Calculated properties

Within derived from spin-polarised G0W0 from HSE06, beta-CrHO<sub>2</sub> in Pmn2<sub>1</sub> (start: HSE06) is found to have an E<sub>g</sub>(G0W0) − E<sub>g</sub>(HSE06) of 0.63 eV.
Within derived from spin-polarised G0W0 from HSE06, tetragonal CrNaO<sub>2</sub> in I-4 (start: HSE06) is found to have an E<sub>g</sub>(G0W0) − E<sub>g</sub>(HSE06) of 0.55 eV.
Within derived from G0W0 from HSE06, KTlH2S2 in I4/m is found to have an E<sub>g</sub>(G0W0) − E<sub>g</sub>(HSE06) of 1.05 eV.
Within derived from G0W0 from HSE06, rhombohedral K<sub>3</sub>P<sub>7</sub> in R3m (start: HSE06) is found to have an E<sub>g</sub>(G0W0) − E<sub>g</sub>(HSE06) of 0.81 eV.
Within derived from G0W0 from HSE06, tetragonal K<sub>2</sub>Te<sub>2</sub>Zn in I4/mmm (start: HSE06) is found to have an E<sub>g</sub>(G0W0) − E<sub>g</sub>(HSE06) of 1.46 eV.
Within derived from G0W0 from HSE06, CsAuO in Cmcm is found to have an E<sub>g</sub>(G0W0) − E<sub>g</sub>(HSE06) of 0.93 eV.
orthorhombic BiCdClS<sub>2</sub> in Pnma was studied in derived from G0W0 from HSE06, where its E<sub>g</sub>(G0W0) − E<sub>g</sub>(HSE06) equals 0.38 eV.
triclinic Ba<sub>3</sub>F<sub>16</sub>Pt<sub>3</sub> in P-1 was studied in derived from G0W0 from HSE06, where its E<sub>g</sub>(G0W0) − E<sub>g</sub>(HSE06) equals 2.51 eV.